DFT results

RbAuS2 (space group P4/mbm) | PBEsol | shear modulus (Hill average): 13.18 GPa | Young's modulus (Hill average): 33.89 GPa | elastic constant C11: 35.17 GPa | elastic constant C12: 14.25 GPa | elastic constant C13: 12.94 GPa
ZrIr2Si (space group Cmcm, #63) | PET-MAD-S 1.6 (machine-learned potential) | shear modulus (Hill average): 75.12 GPa | Young's modulus (Hill average): 202.0 GPa | Poisson's ratio (Hill average): 0.344 | longitudinal speed of sound in a polycrystal: 4.842 km/s | transverse speed of sound in a polycrystal: 2.358 km/s | elastic Debye temperature: 316.5 K
ZrNbVGe6 (space group P2, #3) | PET-OMat-S (machine-learned potential) | shear modulus (Hill average): 82.64 GPa | Young's modulus (Hill average): 204.5 GPa | highest zone-centre vibration of the computed cell: 257.2 cm⁻¹ | energy of mixing from Zr2VGe6 and Nb2VGe6 in the C222 structure: -2.574 meV/atom | Poisson's ratio (Hill average): 0.237 | longitudinal speed of sound in a polycrystal: 5.671 km/s
Sc4Hf4CoIr3Cu4 (space group P-43m, #215) | PET-OMat-S (machine-learned potential) | shear modulus (Hill average): 48.35 GPa | Young's modulus (Hill average): 130.1 GPa | highest zone-centre vibration of the computed cell: 254.3 cm⁻¹ | energy of mixing from ScHfIrCu and ScHfCoCu in the F-43m structure: 1.739 meV/atom | Poisson's ratio (Hill average): 0.345 | longitudinal speed of sound in a polycrystal: 4.323 km/s
MgHgSe2 (space group Cm, #8) | MACE-MPA-0 (machine-learned potential) | shear modulus (Hill average): 15.01 GPa | Young's modulus (Hill average): 40.12 GPa | Poisson's ratio (Hill average): 0.337 | longitudinal speed of sound in a polycrystal: 3.338 km/s | transverse speed of sound in a polycrystal: 1.656 km/s | elastic Debye temperature: 180.0 K
Ag2In4AsPTe4 (space group C222, #21) | PET-OMAD-S (machine-learned potential) | shear modulus (Hill average): 18.37 GPa | Young's modulus (Hill average): 48.76 GPa | highest zone-centre vibration of the computed cell: 289.6 cm⁻¹ | energy of mixing from AgIn2AsTe2 and AgIn2PTe2 in the I-4m2 structure: -0.125 meV/atom | Poisson's ratio (Hill average): 0.327 | longitudinal speed of sound in a polycrystal: 3.512 km/s
BiSb3Se4Te2 (space group Cm, #8) | PET-MAD-S 1.6+D3(BJ) (machine-learned potential) | shear modulus (Hill average): 18.76 GPa | Young's modulus (Hill average): 47.69 GPa | Poisson's ratio (Hill average): 0.271
Ag6P2Te7S (space group Pm, #6) | PET-OMat-S (machine-learned potential) | shear modulus (Hill average): 11.85 GPa | Young's modulus (Hill average): 32.17 GPa | highest zone-centre vibration of the computed cell: 416.9 cm⁻¹ | energy of mixing from Ag3PS4 and Ag3PTe4 in the Pmn21 structure: 6.806 meV/atom | Poisson's ratio (Hill average): 0.357 | longitudinal speed of sound in a polycrystal: 3.066 km/s
CdGaAsSe (space group R3m, #160) | r2SCAN | shear modulus (Hill average): 28.61 GPa | Young's modulus (Hill average): 74.14 GPa | elastic constant C11: 100.4 GPa | elastic constant C12: 37.37 GPa | elastic constant C13: 36.52 GPa | elastic constant C33: 125.4 GPa
FrCs3CuBr3 (space group Amm2, #38) | PET-MAD-S 1.6 (machine-learned potential) | shear modulus (Hill average): 5.20 GPa | Young's modulus (Hill average): 13.15 GPa | highest zone-centre vibration of the computed cell: 74.31 cm⁻¹ | energy of mixing from Fr4CuBr3 and Cs4CuBr3 in the Cmmm structure: 1.290 meV/atom | Poisson's ratio (Hill average): 0.265 | longitudinal speed of sound in a polycrystal: 2.038 km/s
W2Mo3S9Se (space group Cm, #8) | PET-OMat-S+D3(BJ) (machine-learned potential) | shear modulus (Hill average): 37.18 GPa | Young's modulus (Hill average): 91.92 GPa | Poisson's ratio (Hill average): 0.236
CrIn2Se4 (space group Imma, #74) | PET-OMat-S (machine-learned potential) | shear modulus (Hill average): 16.50 GPa | Young's modulus (Hill average): 44.28 GPa | Poisson's ratio (Hill average): 0.342 | longitudinal speed of sound in a polycrystal: 3.557 km/s | transverse speed of sound in a polycrystal: 1.743 km/s | elastic Debye temperature: 196.5 K